DFT results

crystal & symmetry & system & method & remark & out-of-plane strain normal to (110) [%] \\
\hline
Pb₂TiSnO₆ & No. 99 & (110) biaxial strain, ε = +1.2% & PBEsol & - & -0.857 \\
ScSi₂NbO₈ & No. 119 & (110) biaxial strain, ε = -3.6% & r²SCAN & - & 4.158 \\
Re₃Mn₃In₂C₂ & No. 99 & (110) biaxial strain, ε = +1% & PBEsol & not the ground state & -0.944 \\
NiSi2 & Fm-3m & -2.4% biaxial strain in the (110) plane & LDA & doubtful & 2.673 \\
Y₃Si₆N₁₁ & No. 100 & (110) biaxial strain, ε = -1.5% & PBEsol & - & 0.522 \\
Hf₄Co₇Ge₆ & No. 229 & (110) biaxial strain, ε = +1.5% & PBE & doubtful & -0.904 \\
Ba₂ZrPbO₆ & No. 123 & (110) biaxial strain, ε = +0.5% & PBE & - & -0.300 \\
BST 50/50 (BaSrTi₂O₆) & No. 123 & (110) biaxial strain, ε = +1.2% & PBEsol & - & -0.793 \\
α-diplatinum silicide & - & (110) biaxial strain, ε = +0.8% & PBE & - & -0.444 \\
YSc₂N₃ & No. 139 & (110) biaxial strain, ε = -2.25% & PBEsol & - & 1.158 \\
HfZr₂Ti₂N₅ & No. 139 & (110) biaxial strain, ε = -2.4% & PBE & - & 1.143 \\
NaW₇ & No. 115 & (110) biaxial strain, ε = +1.5% & PBE & - & -1.649 \\
BaSrHf₂O₆ & No. 123 & (110) biaxial strain, ε = +0.8% & PBEsol & - & -0.840 \\
Cd₂SO & No. 123 & (110) biaxial strain, ε = +1% & r²SCAN & - & -0.885 \\
LuBa₂Cu₃O₆ & No. 123 & (110) biaxial strain, ε = -1% & r²SCAN & - & 0.538 \\
Pb₂HfNbO₆ & No. 123 & (110) biaxial strain, ε = +1.2% & PBEsol & - & -0.739 \\
LaYSc₂O₆ & No. 121 & (110) biaxial strain, ε = +1% & PBEsol & - & -0.813 \\
InYAl₂N₄ & No. 111 & (110) biaxial strain, ε = +0.5% & PBE & - & -0.359 \\
Co₂PtPd & No. 99 & (110) biaxial strain, ε = -2.4% & PBE & - & 2.639 \\
ordered AlP₀.₆As₀.₄ & No. 119 & (110) biaxial strain, ε = -0.75% & r²SCAN & - & 0.717 \\
VF₂Cl & No. 123 & (110) biaxial strain, ε = +1% & PBE & - & -0.899 \\
alpha-MoSi2 & I4/mmm & +2% biaxial strain in the (110) plane & PBE & - & -0.662 \\
Hg₄S₂TeSe & No. 115 & (110) biaxial strain, ε = +3.6% & PBEsol & - & -5.497 \\
Al₂GaAs₃ & No. 119 & (110) biaxial strain, ε = +1% & LDA & - & -1.002 \\
HfZrSi2O8 & I-4m2 & -1% biaxial strain in the (110) plane & PBEsol & - & 1.190 \\
FePt2Ni & P4/mmm & +1% biaxial strain in the (110) plane & PBEsol & - & -0.686 \\
CuAu-ordered GaSb₀.₅As₀.₅ & No. 115 & (110) biaxial strain, ε = -1.6% & PBE & - & 1.413 \\
dihafnium nitride (Hf₂N) & No. 136 & (110) biaxial strain, ε = -2.4% & PBEsol & - & 1.459 \\
In₃SbP₂ & No. 119 & (110) biaxial strain, ε = -1% & PBE & - & 1.082 \\
TiRuIrAl & No. 99 & (110) biaxial strain, ε = +1.2% & PBEsol & - & -0.855 \\
niobium(IV) oxide (NbO₂) & No. 141 & (110) biaxial strain, ε = -0.5% & r²SCAN & - & 0.387 \\
Cs₂RbF₃ & No. 139 & (110) biaxial strain, ε = +1.2% & PBE & - & -0.723 \\